According to DD-PBE0 on HSE06 geometries, a defect pair of Y replacing La and Y replacing La in hexagonal La2O3 (charge -1, spin 1/2, about C1 symmetry, nucleus: Y with 7 O at 2.22 to 2.95 Å, part of the defect, 5.26 Å from the atom with the most spin) (remark: the defect's images may have set the spin's place) has a local spin population from Voronoi analysis of 0.044 electrons.
At the PBEsol on HSE06 geometries level, a defect pair of Cl replacing C and vanadium replacing Si in 4H-SiC (4H polytype, charge 0, spin 1, on the quasi-cubic site of C and the quasi-cubic site of Si, about Cs symmetry, nucleus: V with 4 C at 1.98 to 2.46 Å and 1 Cl at 2.35 Å, part of the defect and with the most spin) shows a local spin population from Voronoi analysis of 1.604 electrons.
At the r2SCAN+rVV10 level, the removal of one surface atom as NiO(g) on O-covered NiAl(110) at a coverage of 8.7 O atoms/nm², starting from the clean surface (cell area 0.92 nm²) (remark: not checked against measurements; a rebuilt layer, which a real surface needn't reach; an upper bound) shows a lowest-energy removal cost among the sites examined, any ligands taken off the surface of 9.24 eV.
According to BEEF-vdW on rev-vdW-DF2 geometries, an ordered monolayer of the phosphonic acid C7H9O3P (R-PO(OH)2 → RPO3H* + ½ H2, R = benzyl) on clean Co(0001) single-crystal surface (surface density 3.17 molecules per nm², 1 in each cell) (remark: this kind of calculation missed its lab check; such changes were mostly too negative) has a work function shift relative to the uncoated surface of -1.62 eV.
According to harmonic transition-state theory on r2SCAN+rVV10//rev-vdW-DF2, the elementary step H2O* → OH* + H* over Ru(10-15) in the presence of 1.8 adsorbed PhEt molecules per nm² (1.69 nm² cell, PhEt: ethylbenzene) (remark: the same calculation in rev-vdW-DF2 missed its lab check on clean surfaces' barriers) has a log10(k_1/s⁻¹), forward step, T = 200 °C of 7.1, a log10(k_1/s⁻¹), forward step, T = 300 °C of 8.1, a log10(k_1/s⁻¹), forward step, T = 400 °C of 8.8 and a log10 of the reverse reaction rate per site in s⁻¹ at unit coverages and 300 °C of -1.0.
At the r2SCAN level, a Ga atom (bonded to 4 O; 3.82 Å from the defect) at interstitial H (charge -1; as a hydroxyl; nearest metals Zn at 2.4 Å, Ga at 2.5 Å, Ga at 2.6 Å, Zn at 2.7 Å and Ga at 3.0 Å) in non-crystalline Ga-Zn oxide of metal composition Ga:Zn = 1:1 (remark: not checked against measurements; a learned potential made the glass; metals trap two of the electrons; includes a lasting rearrangement of the glass; without the cell's charged background, about 0.2 eV higher per unit of positive charge; with the core hole its sign may differ) shows an initial-state chemical shift of the Ga 1s binding energy from its mean in the defect-free film of 0.15 eV and a change in the atom's initial-state Ga 1s binding energy on introducing the defect of -0.10 eV.
According to B3LYP-D4/C-PCM with no outer waters, aqueous-phase [Pt(C2H8N2)(OH)4] (octahedral, singlet, ligand bound by 2 amine N; ligand, in any protonation state: ethylenediamine) has a length of the O–H bond to the most positive H atom of 0.971 Å, an E_ZPE of 447.9 kJ/mol and a coordination number of the Pt center of 6.
According to r2SCAN+rVV10//rev-vdW-DF2, the reaction Ni(CH2CHCH2)Cp(g) → Ni(s) + CpH(g) + 1/3 CH3CHCH2(g) + C2H2(g) (remark: this method missed its lab check, putting depositions too far uphill) has a reaction energy (electronic) of 1.82 eV, a reaction Gibbs energy at 200 °C with all gaseous species at partial pressures of 1 bar of 0.69 eV, a reaction Gibbs energy at 300 °C with all gaseous species at partial pressures of 1 bar of 0.48 eV and a reaction Gibbs energy at 400 °C with all gaseous species at partial pressures of 1 bar of 0.27 eV.
According to rev-vdW-DF2, SiH3N(CH3)2 adsorbed on Si-terminated C54-TiSi2(111) precovered with 3.9 (Cp) per nm² (1.82 nm² cell) (remark: the layer has a lower arrangement that the search missed; a rough estimate, and no saddle; the path's top lies elsewhere) has an energy for the molecule to squeeze through the adlayer, with the gas-phase molecule as zero of 1.40 eV.
According to optB88-vdW//rev-vdW-DF2, N2O adsorbed on the Ir(111) surface precovered with 7.8 × 10^14 Cl atoms/cm² (A = 1.03 nm²) (remark: the same calculation in rev-vdW-DF2 missed its lab check on clean surfaces; the search may have missed a lower arrangement of the layer; it binds differently on the clean surface) has a change in adsorption energy relative to the clean surface (positive = weaker binding) of 0.36 eV.
According to ωB97X-D3(BJ), the product complex of the gas-phase ligand exchange Ti(CH3)2Cp2 + BH3 → TiH(CH3)Cp2 + BH2CH3 (in the singlet electronic state) has a length of the Ti–C bond that is cleaved in the reaction of 3.64 Å, a Ti–C Mayer BO (bond cleaved in the reaction) of 0.00, a length of the B–H bond that is cleaved in the reaction of 1.28 Å, a B–H Mayer BO (bond cleaved in the reaction) of 0.55, a Ti-H bond distance (bond that forms during the reaction) of 1.87 Å and a MBO of the Ti–H bond that forms in the reaction of 0.36.
According to DD-r2SCAN, vanadium replacing Ga in beta-Ga2O3 in C2/m (4-coordinate Ga site, mean Ga–O bond length 1.84 Å, spin-only moments 0 μB (charge +2) and 1 μB (charge +1), charge +1 in a higher-lying local minimum) (remark: the host also self-traps holes; such values missed their lab check) has a spectral width of the emission at T = 0 K (h⁺ capture, initial q = +1) of 0.62 eV.
According to r2SCAN, an In atom (bonded to 6 O; 3.47 Å from the defect) at an O vacancy (charge +2; the missing O was bonded to 3 In and 1 Zn; nearest metals In at 2.2 Å, Zn at 2.2 Å, In at 2.5 Å, In at 2.5 Å and Zn at 3.2 Å) in non-crystalline In-Zn oxide of metal composition In:Zn = 1:2 (remark: not checked against measurements; a learned potential made the glass; includes a lasting rearrangement of the glass; without the cell's charged background, about 0.2 eV higher per unit of positive charge; with the core hole its sign may differ) has an initial-state chemical shift of the In 1s binding energy from its mean in the defect-free film of -0.06 eV and a change in the atom's initial-state In 1s binding energy on introducing the defect of 0.08 eV.
At the RPBE//r2SCAN+rVV10 level, the reaction Mg(CH3COO)* + F* + CH3COOH(g) → Mg(CH3COO)2* + HF(g) at a top Mg atom (originally bonded to 5 F) on MgF2(110) slab (cell area 1.58 nm²) (remark: not checked against measurements; a state may be metastable) shows a ΔE_rxn for the ligand-uptake step of 0.94 eV.
At the harmonic transition-state theory on RPBE//rev-vdW-DF2 level, the reaction Ti(N(CH3)2)2Cl2* → Ti(N(CH3)2)Cl2* + N(CH3)2* on Al-terminated Al3Ti(110) precovered with 8.6 Cl per nm² (A = 1.4 nm²) (remark: the surface itself rearranges; the program warned about an electronic state; may include a further rebuilding of the surface; the layer is metastable; only an estimate, as no saddle converged; may be too fast, as any rise to the separated fragments isn't counted; the reactant is unbound in this method, so this means little) shows a log10(k_1/s⁻¹), forward step, T = 200 °C of -16.3, a log10(k_1/s⁻¹), forward step, T = 300 °C of -10.8 and a log10(k_1/s⁻¹), forward step, T = 400 °C of -6.9.
According to RPBE+D4, Al replacing Si at the CoSi2(111)/graphene-bilayer coincidence interface (Si-terminated CoSi2) (one solute atom per 1.10 nm², matched at 3:7 surface cells, rotated by 10.9°, graphene strained by 0.1% and 0.1%) (remark: not checked against measurements; an idealized interface, with no sites tried inside the graphene) has a minimum segregation energy over all sites, relative to a substitutional site in bulk CoSi2 (negative if bound) of -0.07 eV.